Calculated properties

HfPtS4 in P2/m, #10, +1.6% biaxial strain in the (001) plane, other dimensions held; optB88-vdW; harmonic average of the effective mass of holes over crystal directions: 0.606 m_e; energy difference ΔE with respect to the unstrained lattice: 3.901 meV/atom; mean in-plane normal stress in the tension-positive convention: 1.826 GPa
C2NbV in Imma, #74; PET-OMat-S (machine-learned potential); vt (polycrystal): 5.087 km s⁻¹; ΘD (elastic): 772.0 K
Ba2FeNbO6 in P4/mmm, #123; PET-OMat-S (machine-learned potential) (remark: not the ground state); lowest zone-center optical phonon frequency (negative if imaginary): -105.5 1/cm
Cr3Mo4N8Ti in P3m1, #156, at 6 GPa; optB86b-vdW; density of states within about 0.4 eV of the Fermi energy: 0.555 states/eV per atom